An O atom (bonded to 1 In and 2 Ga; 3.40 Å from the defect) at interstitial H (charge +1; as a hydroxyl; nearest metals Ga at 2.3 Å, Ga at 2.5 Å, Zn at 2.6 Å, In at 2.7 Å and Zn at 3.2 Å) in amorphous In-Ga-Zn-O (In:Ga:Zn = 2:2:1) was studied in LAK on r2SCAN geometries (remark: such values missed their lab check; a learned potential made the glass), where its oxygen-17 quadrupolar coupling C_Q equals -2.39 MHz.

the gas-phase reaction RuCl2(CO)3 → RuCl(CO)3 + Cl was studied in r2SCAN-D4//PBE0-D3(BJ) (remark: not checked against measurements), where its ΔH_rxn at 298 K equals 310.7 kJ/mol.